First-principles data

Q: What does LAK on r2SCAN geometries give for a Zn atom (bonded to 4 O; to 3 O without the defect; 2.45 Å from the defect) at interstitial H (charge -1; as a hydroxyl; nearest metals Zn at 2.4 Å, In at 2.7 Å, Ga at 3.0 Å, Zn at 3.4 Å and Zn at 4.0 Å) in low-density amorphous structure of InGaZnO$_4$ at 4.75 grams per cubic centimetre (remark: such values missed their lab check; a learned potential made the glass; metals trap two of the electrons, and in HSE06 such forms are almost never as stable as charge +1; includes a lasting rearrangement of the glass)?
A: The quadrupole coupling C_Q of ⁶⁷Zn is 46.6 MHz.

Task: estimate the HSE06 on r2SCAN geometries result for a Zn atom (bonded to 4 O; 3.77 Å from the defect) at an O vacancy holding one H (charge -1; as H on metal; the missing O was bonded to 1 In, 2 Ga and 1 Zn; nearest metals Ga at 1.7 Å, Ga at 1.7 Å, Zn at 1.9 Å, In at 2.6 Å and Ga at 3.2 Å) in amorphous In-Ga-Zn oxide (In:Ga:Zn = 1:3:6) (remark: such values missed their lab check; a learned potential made the glass; metals trap two of the electrons, and in HSE06 such forms are almost never as stable as charge +1).
Answer: quadrupole coupling C_Q of ⁶⁷Zn 20.2 MHz

Task: estimate the r²SCAN result for a Zn atom (bonded to 4 O; 3.40 Å from the defect) at an O vacancy holding one H (charge +1; as H on metal; the missing O was bonded to 1 Ga and 3 Zn; nearest metals Ga at 1.7 Å, Zn at 1.9 Å, Zn at 2.5 Å, Zn at 2.6 Å and Zn at 3.2 Å) in amorphous InGaZnO_x (In/Ga/Zn molar ratio 1/1/4) (remark: such values missed their lab check; a learned potential made the glass; includes a lasting rearrangement of the glass).
Answer: quadrupole coupling C_Q of ⁶⁷Zn 18.4 MHz and field-gradient asymmetry η 0.77

Task: estimate the r²SCAN result for a Zn atom (bonded to 4 O; 2.98 Å from the defect) at interstitial H (charge -1; as H on metal; nearest metals In at 1.8 Å, Zn at 2.3 Å, In at 2.8 Å, Zn at 3.0 Å and Zn at 3.1 Å) in amorphous In-Ga-Zn oxide (In:Ga:Zn = 4:2:3) (remark: such values missed their lab check; a learned potential made the glass; usually not the lowest form at this charge).
Answer: quadrupole coupling C_Q of ⁶⁷Zn -13.5 MHz and field-gradient asymmetry η 0.53